Simulation summary

| Formula | Space group | Case | Method | Result |
|---|---|---|---|---|
| LaFe4Cu3O12 | Im-3, no. 204 | neutral La-on-Cu antisite defect, 40-atom cell | OFR2 | density of states N(E) averaged over approximately E_F ± 0.4 eV 0.511 states/eV per atom; degree of spin polarisation around E_F -36.73 %; total spin moment m_s of the cell 22.46 μB; largest atomic spin magnetic moment 2.702 μB |
| WRh3 | C2/m, no. 12 | - | LDA | density of states N(E) averaged over approximately E_F ± 0.4 eV 0.747 states/eV per atom |
| Nb6MnAl | Pm-3, no. 200 | Co substitutional on Mn, 1 in 4 | PBEsol | density of states N(E) averaged over approximately E_F ± 0.4 eV 0.810 states/eV per atom |
| gamma-Ti3O5 | C2/c | Ca substituting for Ti (site 2 of 2), 1 in 12 | r2SCAN | density of states N(E) averaged over approximately E_F ± 0.4 eV 0.619 states/eV per atom |